SevenNet-0+D3(BJ) (machine-learned potential) run on Mo3WP4Br4, sheet (remark: doubtful: the cell and its end members may not have kept one structure) finished: mixing energy relative to isostructural MoPBr and WPBr sheets = 0.567 meV/atom
GGA-PBE run on MoW3P4Br4, sheet (remark: doubtful: the cell and its end members may not have kept one structure) finished: mixing energy relative to isostructural MoPBr and WPBr sheets = -2.733 meV/atom